According to DFT-r2SCAN, a Ga atom (bonded to 4 O; 3.17 Å from the defect) at an O vacancy with two H 3.4 and 5.8 Å away (charge +2; as one H on metal and a hydroxyl; the missing O was bonded to 2 Ga and 1 Zn; the metals nearest to the vacant site are Ga at 1.7 Å, Ga at 2.0 Å, Zn at 2.2 Å, Ga at 3.3 Å and Zn at 3.4 Å) in amorphous Ga-Zn-O with Ga:Zn = 2:1 (remark: such values missed their lab check; a learned potential made the glass; includes a lasting rearrangement of the glass) has a nuclear quadrupole coupling constant C_Q of ⁷¹Ga of -11.6 MHz and a quadrupolar asymmetry parameter η_Q of 0.89.
According to r2SCAN with semicore states, a Ga atom (bonded to 4 O at 1.83 to 1.91 Å) in amorphous In-Ga-O with In:Ga = 1:2 (defect-free, melt-quenched sample 8) (remark: such values missed their lab check; a learned potential made the glass) has a nuclear quadrupole coupling constant C_Q of ⁷¹Ga of 17.3 MHz.
At the LAK on r2SCAN geometries level, a Ga atom (bonded to 4 O at 1.79 to 1.90 Å) in amorphous In-Ga-Zn-O (In:Ga:Zn = 1:2:1) (defect-free, melt-quenched sample 8) (remark: such values missed their lab check; a learned potential made the glass) shows a nuclear quadrupole coupling constant C_Q of ⁷¹Ga of 11.2 MHz.
At the LAK on r2SCAN geometries level, a Ga atom (bonded to 4 O; 2.40 Å from the defect) at interstitial H (charge -1; as a hydroxyl; nearest metals Zn at 2.4 Å, Ga at 2.4 Å, Zn at 2.5 Å, Zn at 2.6 Å and Ga at 2.6 Å) in amorphous In-Ga-Zn-O (In:Ga:Zn = 1:3:6) (remark: such values missed their lab check; a learned potential made the glass; metals trap two of the electrons, and in HSE06 such forms are almost never as stable as charge +1; includes a lasting rearrangement of the glass) shows a nuclear quadrupole coupling constant C_Q of ⁷¹Ga of -13.3 MHz.
According to HSE06 on r2SCAN geometries, a Ga atom (bonded to 5 O; 3.85 Å from the defect) at interstitial H (charge -1; as H on metal; nearest metals In at 1.8 Å, In at 1.9 Å, Zn at 2.7 Å, Zn at 3.0 Å and In at 3.2 Å) in amorphous In-Ga-Zn-O (In:Ga:Zn = 2:1:1) (remark: such values missed their lab check; a learned potential made the glass; usually not the lowest form at this charge) has a nuclear quadrupole coupling constant C_Q of ⁷¹Ga of 14.8 MHz.
According to DFT-r2SCAN, a Ga atom (bonded to 5 O; 3.39 Å from the defect) at an O vacancy holding two H (charge 0; as two H on metals; the missing O was bonded to 2 Ga and 1 Zn; nearest metals Zn at 1.7 Å, Ga at 2.3 Å, Ga at 2.3 Å, Zn at 3.4 Å and Ga at 3.4 Å) in amorphous Ga-Zn-O with Ga:Zn = 1:2 (remark: such values missed their lab check; a learned potential made the glass) has a nuclear quadrupole coupling constant C_Q of ⁷¹Ga of -16.9 MHz and a quadrupolar asymmetry parameter η_Q of 0.38.
At the DFT-r2SCAN level, a Ga atom (bonded to 5 O; 3.28 Å from the defect) at interstitial H (charge -1; as H on metal; nearest metals Ga at 1.7 Å, Ga at 2.0 Å, In at 3.1 Å, In at 3.1 Å and In at 3.3 Å) in amorphous In-Ga-O with In:Ga = 1:1 (remark: such values missed their lab check; a learned potential made the glass; usually not the lowest form at this charge) shows a nuclear quadrupole coupling constant C_Q of ⁷¹Ga of 10.9 MHz and a quadrupolar asymmetry parameter η_Q of 0.61.
According to r2SCAN with semicore states, a Ga atom (bonded to 4 O at 1.81 to 1.86 Å) in amorphous In-Ga-Zn-O (In:Ga:Zn = 2:3:1) (defect-free, melt-quenched sample 6) (remark: such values missed their lab check; a learned potential made the glass) has a nuclear quadrupole coupling constant C_Q of ⁷¹Ga of -12.3 MHz.
At the HSE06 on r2SCAN geometries level, a Ga atom (bonded to 5 O; 3.23 Å from the defect) at interstitial H (charge -1; as a hydroxyl; nearest metals Ga at 2.4 Å, Ga at 2.5 Å, Ga at 2.9 Å, Ga at 3.0 Å and Ga at 3.2 Å) in amorphous Ga-Zn-O with Ga:Zn = 5:1 (remark: such values missed their lab check; a learned potential made the glass; metals trap two of the electrons; includes a lasting rearrangement of the glass) shows a nuclear quadrupole coupling constant C_Q of ⁷¹Ga of 20.9 MHz.
At the LAK on r2SCAN geometries level, a Ga atom (bonded to 4 O; 3.55 Å from the defect) at an O vacancy holding one H (charge -1; as H on metal; the missing O was bonded to 2 In, 1 Ga and 1 Zn; nearest metals Zn at 2.0 Å, In at 2.2 Å, In at 2.3 Å, Ga at 2.5 Å and Ga at 3.3 Å) in amorphous In-Ga-Zn-O (In:Ga:Zn = 4:1:1) (remark: such values missed their lab check; a learned potential made the glass; it may ionize in a larger cell; metals trap two of the electrons, and in HSE06 such forms are almost never as stable as charge +1) shows a nuclear quadrupole coupling constant C_Q of ⁷¹Ga of 11.5 MHz.
At the DFT-r2SCAN level, a Ga atom (bonded to 4 O; 3.47 Å from the defect) at an O vacancy holding two H (charge +2; as one H on metal and a hydroxyl; the missing O was bonded to 2 Ga and 1 Zn; nearest metals Ga at 1.9 Å, Ga at 1.9 Å, Ga at 3.5 Å, Zn at 3.8 Å and Ga at 3.8 Å) in amorphous Ga-Zn-O with Ga:Zn = 1:1 (remark: such values missed their lab check; a learned potential made the glass; includes a lasting rearrangement of the glass) shows a nuclear quadrupole coupling constant C_Q of ⁷¹Ga of 12.0 MHz and a quadrupolar asymmetry parameter η_Q of 0.48.
At the HSE06 on r2SCAN geometries level, a Ga atom (bonded to 4 O; 3.87 Å from the defect) at interstitial H (charge -1; as H on metal; nearest metals Ga at 1.7 Å, Ga at 1.8 Å, Ga at 2.7 Å, Ga at 2.9 Å and Zn at 3.2 Å) in amorphous In-Ga-Zn-O (In:Ga:Zn = 1:4:1) (remark: such values missed their lab check; a learned potential made the glass; usually not the lowest form at this charge) shows a nuclear quadrupole coupling constant C_Q of ⁷¹Ga of -9.0 MHz.
According to HSE06 on r2SCAN geometries, a Ga atom (neighbours O at 1.80, 1.84, 1.85 and 1.94 Å; nearest metal Ga at 2.96 Å; 2.4 Å from the defect) at interstitial H (charge +1; as a hydroxyl; nearest metals Ga at 2.3 Å, Ga at 2.4 Å, Ga at 2.4 Å, Ga at 2.5 Å and Ga at 2.9 Å) in a-Ga2O3 (remark: such values missed their lab check; a learned potential made the glass) has a nuclear quadrupole coupling constant C_Q of ⁷¹Ga of 30.9 MHz and a quadrupolar asymmetry parameter η_Q of 0.38.
According to LAK on r2SCAN geometries, a Ga atom (bonded to 4 O; to 5 O without the defect; 2.14 Å from the defect) at an O vacancy (charge +2; the missing O was bonded to 2 In, 1 Ga and 1 Zn; nearest metals In at 2.0 Å, Ga at 2.1 Å, In at 2.6 Å, Zn at 2.8 Å and Zn at 3.2 Å) in amorphous In-Ga-Zn-O (In:Ga:Zn = 3:1:2) (remark: such values missed their lab check; a learned potential made the glass; includes a lasting rearrangement of the glass) has a nuclear quadrupole coupling constant C_Q of ⁷¹Ga of 20.3 MHz.
According to HSE06 on r2SCAN geometries, a Ga atom (bonded to 4 O; 2.78 Å from the defect) at an O vacancy holding one H (charge -1; as H on metal; the missing O was bonded to 2 In and 1 Zn; nearest metals In at 1.8 Å, In at 1.9 Å, Zn at 2.2 Å, Ga at 2.8 Å and Ga at 3.0 Å) in amorphous InGaZnO4 (remark: such values missed their lab check; a learned potential made the glass; the structure isn't a minimum in HSE06; it may ionize in a larger cell; metals trap two of the electrons, and in HSE06 such forms are almost never as stable as charge +1) has a nuclear quadrupole coupling constant C_Q of ⁷¹Ga of -9.2 MHz.
At the LAK on r2SCAN geometries level, a Ga atom (bonded to 4 O; 2.94 Å from the defect) at interstitial H (charge +1; as a hydroxyl; nearest metals In at 2.6 Å, In at 2.7 Å, In at 2.7 Å, Zn at 2.9 Å and Ga at 2.9 Å) in amorphous In-Ga-Zn-O (In:Ga:Zn = 5:1:6) (remark: such values missed their lab check; a learned potential made the glass; includes a lasting rearrangement of the glass) shows a nuclear quadrupole coupling constant C_Q of ⁷¹Ga of 25.5 MHz.